Calculated properties

With OFR2, we obtain for neutral V_Zn (site 3 of 5) in MgZn5S2Se4 (Cm) (24-atom cell) (remark: doubtful: the moment doesn't fit the electron count, so bands are partly filled on this k-mesh) a net spin magnetic moment per cell of 1.357 μB and a largest local magnetic moment (spin contribution) of 0.194 μB. With vdW-DF-cx, we obtain for Ba2AgB2O6 (C2/m) a N(E) within ~0.4 eV of EF of 0.120 states/eV per atom. Calculations on Ti_Ga in ScGa2AlN4 (Cmmm) (1 in 8) with r²SCAN yield a net spin magnetic moment per cell of 0.969 μB and a largest local magnetic moment (spin contribution) of 0.602 μB. With r²SCAN, we obtain for a (11-20) film of Ru2Co2NiAl5 (about 8 Å thick (on the ordered crystal's own axes)) a N(E) within ~0.2 eV of EF of 0.616 states/eV per atom. Calculations on Sn3PbSe2Te2 (Fmm2) with GGA-PBEsol yield a formation energy from the elements of -0.35 eV/atom. With GGA-PBEsol, we obtain for Au3Sn2Sb (C2/c) (remark: without LO-TO splitting) an ω_max(Γ) of 157 1/cm. With HSE06+D3, we obtain for a two-dimensional crystal of Hf2TiS4Se2 (C2/m) (1 layer) an EA of 5.19 eV. With r2SCAN+SOC, we obtain for a two-dimensional crystal of WMoS3Se (remark: doubtful) a valence band maximum below the vacuum level of 5.93 eV.